According to harmonic transition-state theory on RPBE//rev-vdW-DF2, the reaction Ru(CH3CH)Cp(CO)2* → RuCp(CO)2* + CH3CH* on Ru(10-15) (remark: an adsorbate's ring lies on the surface, and has nearly left its metal) has a log10 of the reverse rate constant in s⁻¹ at 300 °C, per site at unit coverages of -4.6.
At the harmonic transition-state theory on r²SCAN+rVV10//rev-vdW-DF2 level, the reaction Ir(C2H4)2(acac)* + H* → Ir(C2H4)2* + Hacac* on Ir(100) (Hacac: acetylacetone (enol), acac: acetylacetonate) (remark: the same calculation in rev-vdW-DF2 missed its lab check on barriers; a bond is so stretched that an adsorbate may be little more than its pieces; the saddle is only one stage's, and another may be higher; DFT didn't follow the whole path; an earlier saddle may be higher) shows a log10 of the reverse rate constant in s⁻¹ at 300 °C, per site at unit coverages of -4.8.